DFT results

formula & symmetry & functional & bulk modulus [GPa] \\
\hline
Ga2AlSb3 & P3m1 & LDA & 56 \\